compound & case & functional & remark & lowest unoccupied eigenvalue of the reacted slab, referenced to the vacuum level, with no gas-phase products present [eV] \\
\hline
germanium (100) surface in the 2×1 reconstruction with one hydrogen atom at each end of every dimer & etch step (*Ge)2(*GeH)Ge• + NF3(g) → (*Ge)2(*GeH)GeF + NF2(g) (the dangling bond taking F from NF3), supercell cross-section 1.28 nm² & HSE06-D3(BJ)//r2SCAN+rVV10 & its k-points omit Γ, so the gap may be too wide & -3.66 \\